{"compound": "orthorhombic Rh₃Ti₂Zr₃", "space_group": "Immm", "method": "r2SCAN", "Drude plasma frequency [eV]": 3.91, "rms Fermi velocity ⟨v_F²⟩^(1/2) [×10⁵ m/s]": 3.67, "ρλ [×10⁻¹⁶ Ω m²]": 12.7, "smallest principal plasma frequency [eV]": 2.53, "largest principal plasma frequency [eV]": 4.87, "best-axis ρλ [×10⁻¹⁶ Ω m²]": 8.29}
{"compound": "tetragonal AgNbPt₆", "space_group": "P4/mmm", "method": "r2SCAN", "maximum ρλ over the transport axes [×10⁻¹⁶ Ω m²]": 13.5}
{"compound": "monoclinic CeF₇Fr₃", "space_group": "Cm", "method": "r²SCAN+U", "nearest-neighbour Ce–F distance [Å]": 2.22, "nearest-neighbour Fr–F distance [Å]": 2.98}
{"compound": "C14H9F3N3", "space_group": "P-1", "method": "HSE06", "calculated E_gap [eV]": 1.61}
{"compound": "monoclinic LaS₃Sb", "space_group": "P2₁/c", "method": "r²SCAN+rVV10", "average Bader volume of La [Å³]": 20.8, "average Bader volume of Sb [Å³]": 24.5, "average Bader volume of S [Å³]": 27.7}
{"compound": "hexagonal Bi₂MnTi₆", "space_group": "P6̄2m", "method": "r2SCAN", "DOS at the Fermi level [per eV per atom]": 0.64}
{"compound": "tetragonal InMg₃Te₄", "space_group": "I4̄2m", "method": "r²SCAN+rVV10", "color coordinate L*": 55, "redness (a*)": -2, "color parameter b*": -3, "C*": 4}
{"compound": "monoclinic AgH₃NaRb", "space_group": "P2₁/m", "method": "HSE06", "calculated minimum vertical gap between the valence and conduction bands [eV]": 3.73, "calculated energy gap including spin-orbit interaction [eV]": 3.40}